Computed values

Calculations on O out-diffusion at the Si/Ti-terminated TiSi(210) surface (axes b < c < a, the most weakly bound atom of an adsorbed layer of 5.1 O atoms/nm² (5 per cell), with the others left on the surface, from its most stable site 2.15 to 4.3 Å deep to that up to 2.15 Å deep) with RPBE on rescaled rev-vdW-DF2 geometries (remark: not checked against measurements; not the effective barrier, as the route passes a lower minimum that would trap the atom) yield an energy of the saddle point relative to the starting site, without zero-point energy of 0.61 eV.

With BEEF-vdW on rescaled rev-vdW-DF2 geometries, we obtain for outward diffusion of F at the Al-terminated RuAl(100) surface (the most weakly bound atom of an adsorbed layer of 5.6 F atoms/nm² (4 per cell), with the others left on the surface, from its most stable site 2.15 to 4.3 Å deep to that up to 2.15 Å deep) (remark: not checked against measurements; the shallow and deep sites lie at nearly one depth; the saddle leads to a state with another adatom moved; not the effective barrier, as the route passes a lower minimum that would trap the atom) an energy of the saddle point relative to the starting site, without zero-point energy of 0.12 eV.

Calculations on H in-diffusion at Si-terminated Mo3Si(110) (hydrogen at 1.5 atoms per nm², moving from its lowest energy minimum at depths up to 2.15 Å to its lowest at depths of 2.15 to 4.3 Å) with BEEF-vdW on rescaled rev-vdW-DF2 geometries (remark: not checked against measurements; not the effective barrier, as the route passes a lower minimum that would trap the atom) yield an energy of the saddle point relative to the starting site, without zero-point energy of 0.61 eV.

With r2SCAN+rVV10 on rescaled rev-vdW-DF2 geometries, we obtain for inward diffusion of F into Si-terminated hexagonal MoSi2(10-11) (fluorine at 1.4 atoms per nm², moving from its lowest energy minimum at depths up to 2.15 Å to its lowest at depths of 2.15 to 4.3 Å) (remark: not checked against measurements; the saddle leads to a state with a displaced host atom; not the effective barrier, as the route passes a lower minimum that would trap the atom) an energy of the saddle point relative to the starting site, without zero-point energy of 0.83 eV.

With r2SCAN+rVV10 on rescaled rev-vdW-DF2 geometries, we obtain for fluorine diffusion from below toward the Cu(100) surface (the most weakly bound atom of an adsorbed layer of 10.2 F atoms/nm² (6 per cell), with the others left on the surface, from its most stable site 2.15 to 4.3 Å deep to that on the surface) (remark: not checked against measurements; a host atom moved far off its site; metastable, as a structure with a displaced host atom lies lower; a lower route may have been missed; the saddle leads to a state with another adatom moved; not the effective barrier, as the route passes a lower minimum that would trap the atom) an energy of the saddle point relative to the starting site, without zero-point energy of 0.05 eV.

Calculations on diffusion of subsurface B toward the Sc-terminated ScSi(010) surface (axes c < a < b, 1.7 B atoms/nm², from its most stable site 2.15 to 4.3 Å deep to that up to 2.15 Å deep) with BEEF-vdW on rescaled rev-vdW-DF2 geometries (remark: not checked against measurements; run without spin, though it may be magnetic; the saddle leads to a state with a displaced host atom; not the effective barrier, as the route passes a lower minimum that would trap the atom) yield an energy of the saddle point relative to the starting site, without zero-point energy of 1.13 eV.

Calculations on silicon diffusion from below toward the Rh(110) surface (1.6 silicon atoms per square nanometre, from its most stable site 2.15 to 4.3 Å down to its most stable site on the surface) with BEEF-vdW on rescaled rev-vdW-DF2 geometries (remark: not checked against measurements; metastable, as a structure with a displaced host atom lies over 1 eV lower; a whole plane shifted sideways, so it may depend on the slab's size; the saddle leads to a state with a displaced host atom; not the effective barrier, as the route passes a lower minimum that would trap the atom) yield an energy of the saddle point relative to the starting site, without zero-point energy of 0.33 eV.

Calculations on oxygen diffusion from below toward the Ru(10-10) surface (most weakly bound atom of a 4.3 atoms/nm² O adlayer (3 per cell), the rest remaining adsorbed, from its most stable site at a depth of 2.15–4.3 Å to its most stable subsurface site within 2.15 Å of the surface) with BEEF-vdW on rescaled rev-vdW-DF2 geometries (remark: not checked against measurements; not the effective barrier, as the route passes a lower minimum that would trap the atom) yield an energy of the saddle point relative to the starting site, without zero-point energy of 1.34 eV.

With RPBE on rescaled rev-vdW-DF2 geometries, we obtain for F out-diffusion at the Ni/Si-terminated NiSi(010) surface (b shortest, c longest (b < a < c), F layer of 5.2 nm⁻², 3 per cell, least tightly bound atom from its most stable site at depth ≤ 2.15 Å to its most stable site on the surface, with the others still on the surface) (remark: not checked against measurements; a host atom moved far off its site; metastable, as a structure with a displaced host atom lies lower; the saddle leads to a state with a displaced host atom; not the effective barrier, as the route passes a lower minimum that would trap the atom) an energy of the saddle point relative to the starting site, without zero-point energy of 0.11 eV.

With BEEF-vdW on rescaled rev-vdW-DF2 geometries, we obtain for diffusion of subsurface S toward the Si-terminated TaSi2(10-12) surface (1.0 S nm⁻², initial state: lowest-energy site 2.15–4.3 Å deep, final state: lowest-energy site ≤ 2.15 Å deep) (remark: not checked against measurements; a host atom moved far off its site; metastable, as a structure with a displaced host atom lies over 1 eV lower; the saddle leads to a state with a displaced host atom; not the effective barrier, as the route passes a lower minimum that would trap the atom) an energy of the saddle point relative to the starting site, without zero-point energy of 0.09 eV.

Calculations on inward fluorine diffusion at TiSi2(111) (C54 phase, Si-terminated) (axes a < b < c, 1.5 F atoms/nm², from its most stable site up to 2.15 Å deep to that 2.15 to 4.3 Å deep) with r2SCAN+rVV10 on rescaled rev-vdW-DF2 geometries (remark: not checked against measurements; the clean surface is partly reconstructed; a lower route may have been missed; not the effective barrier, as the route passes a lower minimum that would trap the atom) yield an energy of the saddle point relative to the starting site, without zero-point energy of 0.64 eV.